With r²SCAN, we obtain for interstitial Co in amorphous CaMgSi₂O₆ (defect charge 0, energetically preferred site of each cell, arithmetic mean over cells) (remark: this method missed its lab check; a learned potential made the glass) a NN distance around Co of 1.89 angstrom.